{"compound": "Li3In", "space_group": "Fm-3m", "method": "PET-OMat-S (machine-learned potential)", "bulk modulus K [GPa]": 24}
{"compound": "orthorhombic ordered Sn₀.₅Ge₀.₅C₇", "space_group": "Imm2", "method": "PET-MAD-S 1.6 (machine-learned potential)", "bulk modulus K [GPa]": 280}